A neutral Rh-on-Sb antisite defect (site 3 of 3) in tetragonal La2Rh3AuSb4 (space group #115) (30-atom cell) was studied in PBEsol, where its D(E) averaged from about 0.4 eV below to about 0.4 eV above EF equals 0.594 states/eV per atom.

the (110) tetragonal Y5Bi4S surface (space group #87) (13.6 Å film) was studied in HSE06 (remark: doubtful), where its D(E) averaged from about 0.2 eV below to about 0.2 eV above EF equals 0.227 states/eV per atom.